Simulation summary

formula & system & functional & remark & result \\
\hline
a 5-atom Nb cluster on monolayer h-BN & lowest flat-lying form & r²SCAN+rVV10 & - & d_min(Nb-Nb) in the cluster 2.29 Å; shortest bond length to surface N 2.21 Å; Bader net charge on the supported cluster (positive = electron-deficient) 1.45 e; sum of the Hirshfeld spin moments of the cluster atoms 1.0 μ_B; adhesion energy from a single-point free-cluster reference at the supported geometry (positive if bound) 3.87 eV \\
an extra Ga atom in amorphous Si2N2O & charge +1, Fermi level at mid-gap, mean over cells' lowest sites & PBEsol on r²SCAN geometries & not checked against measurements; a learned potential made the glass; the guest binds to a flaw of the glass in some cells & insertion energy relative to bulk Ga 1.04 eV; solution energy referenced to the isolated Ga atom -2.02 eV \\
Ru(EtCp)2 adsorbed on bare Ta(110) & coverage 0.81 per nm², intact & r²SCAN+rVV10 & this method missed its lab check; partly dissociated, with a bond stretched by over 18%; at best metastable, as a reacted form is lower in r2SCAN+rVV10 & adsorption energy, negative when adsorption is favourable -3.39 eV \\
substrate-free HfO₂ film 6 cation layers thick, cut parallel to the (010) plane of the monoclinic P21/c crystal & peroxide-type oxygen adsorption on both sides, 1 O per side per 26 Å² cell & r²SCAN+rVV10 & not checked against measurements; the k-mesh can miss a band edge & two-surface average ionization energy (IE) 8.12 eV; E_ea averaged over the two sides 3.81 eV; calculated band gap E_g (counting any surface states) 4.31 eV \\
wurtzite gallium nitride & defect pair of a substitutional indium impurity at the gallium site and hydrogen at an interstitial site (In_Ga–Hᵢ), charge +1, Cs symmetry, local vibrational mode: the 5th highest of 6, mostly of atoms other than the defect's H, in a phonon gap & DFT (r2SCAN) & - & fraction of the mode's kinetic energy on one N atom 1.03 Å from the defect H atom 0.78 \\
the first transition state in the aqueous cleavage of the Si-N bond of Si(NH2)2F-NH2 (a cluster model of silicon nitride) by water & 3 further explicit waters, in pure water, associative path; at this point: Si-O forms & ωB97M-V/SMD//B3LYP-D4 & - & Wiberg bond order (WBO) of the silicon–nitrogen bond to the leaving group 0.75; central Si atomic charge (IAO) 1.83 e; IAO charge q(N) of the leaving atom -1.01 e; Wiberg bond order of the Si–O bond being formed 0.18 \\
the reaction Ir(CH3NC(CH2)NCH3)* → Ir* + CH3NC(CH2)NCH3* on Si-terminated IrSi(011) (axes b < a < c) & - & optB88-vdW//rev-vdW-DF2 & this method puts whole depositions too far uphill & energy change of the surface reaction, each species adsorbed on its own 0.77 eV \\
amorphous HfO₂ layer between (001)-oriented TiN electrodes with an additional 5.2 oxygen atoms per square nanometre & Hf atom (bonded to 6 O at 1.96 to 2.54 Å; 2.6 Å from the defect's centre; 5.5 Å into the amorphous HfO2 from the electrode's outer plane) at an O vacancy (4.2 Å into the amorphous HfO2 from the electrode's outer plane) in a stack & r²SCAN ΔSCF & atoms' shifts narrowly missed their lab check; one small model of the interface; the stack has a lower, rebuilt form; includes a wider rearrangement of the stack; atoms move off their sites; the defect has rebonded away from its first site; the frozen core made Hf's shifts 21% too large in test molecules & defect-induced shift in the Hf 4f binding energy of the same atom 0.31 eV \\